{"compound": "a-SiO2 surface at a coverage of 4.1 OH/nm²", "system": "band of the Si-O stretch of OH bonded to Si (the higher in wavenumber of 2 such; one mode per cell) at the reacting site before the step O-H* + O-HfBr3* → (O)2HfBr2* + HBr (earlier: HfBr4 binds at O-H and loses Br as HBr), 1.5 nm² cell", "method": "rev-vdW-DF2", "remark": "not checked against measurements; one small patch, and a learned potential made the glass", "infrared intensity (per cell, field normal to the surface) [km/mol]": 23}
{"compound": "Ti2N", "space_group": "P4_2/mnm", "system": "B bound to the Ti vacancy, B next to 1 N, including the vacancy's formation, B taken from α-rhombohedral B, removed Ti referred to the pure element", "method": "r²SCAN", "remark": "not checked against measurements", "solution energy (without zero-point energy) [eV]": 4.18}